DFT results

| compound | space group | method | result |
|---|---|---|---|
| tetragonal O6Pt2V | I4/m | r²SCAN+U | volumetric mass density 7.60 g/cc; energy above the lowest-energy combination of other phases 64 meV per atom |
| cubic CoErSb | F-43m | DFT (PBEsol) | volumetric mass density 9.63 g/cc; energy above the lowest-energy combination of other phases 113 meV per atom; density of states at the Fermi energy 1.36 per eV per atom |